We ran hybrid DFT (HSE06) on the S–vacancy pair in diamond cubic Si (charge -1, spin 1/2, about Cs symmetry, nucleus: S with 3 Si at 2.31 Å, part of the defect, 3.76 Å from the atom with the most spin) (remark: sensitive to the k-mesh; rough, as it's sensitive to the k-mesh; the isotropic part lacks core polarization) and found that its smallest-magnitude principal component of A(³³S) is -0.69 MHz, its ³³S HFC tensor principal component (intermediate in magnitude) is -1.20 MHz and its largest-magnitude principal component of A(³³S) is -1.50 MHz. When a S substitutional on N in β-Si3N4 (charge -2, spin 1/2, on the N site with 3 Si at a mean 1.74 Å, about C1 symmetry, nucleus: S with 2 Si at 2.21 to 2.22 Å, part of the defect, 2.21 Å from the atom with the most spin) is calculated with hybrid DFT (HSE06) (remark: this charge is never the stable one; the isotropic part lacks core polarization), the smallest-magnitude principal component of A(³³S) is -9.49 MHz, the ³³S HFC tensor principal component (intermediate in magnitude) is -10.9 MHz and the largest-magnitude principal component of A(³³S) is 32.9 MHz.